Calculations on chalcopyrite zinc tin diarsenide(101) in I-42d, #122 with r2SCAN yield a surface energy of 0.7 J/m².
Calculations on Ga2HgO4(210) in Pnma, #62 with r2SCAN yield a surface energy of 1.0 J/m².
Calculations on GaMgAgSe3(51-2) in Cm, #8 with r2SCAN yield a surface energy of 0.4 J/m².
With r2SCAN, we obtain for the (100) surface of Li5AgIn4Al2Te12 in C2 a surface energy of 0.6 J/m².
With r2SCAN, we obtain for Lu2Ca2NaAsS4(201) in C2/m, #12 a surface energy of 0.7 J/m².
With r2SCAN, we obtain for Cu3Se2S2(111) in I213, #199 a surface energy of 0.1 J/m².
Calculations on Cr5C4N(053) in Amm2, #38 (spin-paired calculation) with r2SCAN yield a surface energy of 3.8 J/m².
With r²SCAN+rVV10, we obtain for AlZnAsSe(11-20) in R3m, #160 a surface energy of 0.8 J/m².
With r2SCAN, we obtain for ScTlSe2(0001) in P63/mmc, #194 (remark: may be polar) a surface energy of 0.7 J/m².
Calculations on Ca2Tl2O5(131) in Cmcm, #63 with r2SCAN yield a surface energy of 0.8 J/m².
Calculations on iron diantimonide(010) in Pnnm, #58 (spin-paired calculation) with PBEsol yield a surface energy of 1.3 J/m².
Calculations on the (211) surface of CaCu6O8 in Fm-3m with r2SCAN yield a surface energy of 0.9 J/m².
With r2SCAN, we obtain for Zn2CdO3(132) in Imm2, #44 a surface energy of 1.0 J/m².
With r2SCAN, we obtain for SnGa2MnN4(102) in I-42m, #121 a surface energy of 1.6 J/m².
Calculations on the (100) surface of LiInGa2 in P4/mmm with r2SCAN yield a surface energy of 0.6 J/m².
With r2SCAN, we obtain for Zr5Mg2O12(2-10) in P-1, #2 a surface energy of 1.2 J/m².
With r2SCAN, we obtain for Sn2In8O15(10-2) in C2/c, #15 a surface energy of 0.8 J/m².
Calculations on divanadium hydride(001) in C2/m, #12 with r2SCAN yield a surface energy of 2.0 J/m².
Calculations on the (01-12) surface of Zr2CoNiGeSb in R3m (no spin) with r2SCAN (remark: may be polar) yield a surface energy of 2.0 J/m².
With r2SCAN, we obtain for the (103) surface of V2Ru4ZnSn in P4/mmm a surface energy of 2.6 J/m².
In experiments on SiO2 (phase not stated), the mean surface energy is 0.287 J/m² (surface free energy in vacuo). Calculations on the (11-2) surface of SiO2 in C2 with r2SCAN (remark: may be polar) yield a surface energy of 1.4 J/m².
With r2SCAN, we obtain for Ni2BaP8(211) in I4/mmm, #139 (spin-paired calculation) (remark: perhaps lowered by a distortion) a surface energy of 0.3 J/m².
With r2SCAN, we obtain for Ni2Y2O7(211) in Fd-3m, #227 (spin-paired calculation) a surface energy of 1.7 J/m².
Calculations on chalcopyrite ZGP(100) in I-42d, #122 with r2SCAN yield a surface energy of 1.0 J/m².
With r²SCAN+rVV10, we obtain for the (111) surface of K2NaAlH6 in Fm-3m a surface energy of 0.6 J/m².
With r2SCAN, we obtain for the (112) surface of LuZrHgTl5 in P4/mmm a surface energy of 0.5 J/m².
Calculations on the (010) surface of ZrO in C2/m with r2SCAN yield a surface energy of 1.3 J/m².
Calculations on Ga6LiSi(021) in Cmc21, #36 with r²SCAN+rVV10 (remark: may be polar) yield a surface energy of 1.0 J/m².
Calculations on CuZr(001) in P4/nmm, #129 with r2SCAN yield a surface energy of 1.7 J/m².
Calculations on oxygen difluoride(112) in Imm2, #44 with r²SCAN+rVV10 yield a surface energy of 0.1 J/m².
With r2SCAN, we obtain for the (100) surface of Ti3NbC2N2 in P4/mmm a surface energy of 1.5 J/m².
With r2SCAN, we obtain for SnZr3O8(103) in I-42m, #121 a surface energy of 1.6 J/m².